step in which adsorbed CH3O and adsorbed NH3 react to give adsorbed CH3OH and adsorbed NH2 on Hf/N-terminated HfN(100) by harmonic transition-state theory on RPBE//rev-vdW-DF2 (remark: a lower minimum lies just before the saddle) -> log₁₀(k1/s⁻¹), forward step, per site with θ = 1 for each adsorbed reactant, T = 200 °C -0.9, log₁₀(k1/s⁻¹), forward step, per site with θ = 1 for each adsorbed reactant, T = 300 °C 1.3, log₁₀(k1/s⁻¹), forward step, per site with θ = 1 for each adsorbed reactant, T = 400 °C 2.8
2H-aluminum nitride, complex of a hafnium dopant on an aluminum site and a hafnium dopant on an aluminum site, charge -1, spin 1/2, about Cs symmetry, nucleus: Al with 4 N at 1.86 to 1.90 Å, 3.14 Å from the atom with the most spin, mean of 2 alike by HSE (remark: the isotropic part lacks core polarization) -> smallest-magnitude principal value of the ²⁷Al hyperfine tensor 10.5 MHz, principal ²⁷Al hyperfine coupling of second-largest magnitude 10.6 MHz, largest-magnitude principal component of A(²⁷Al) 11.1 MHz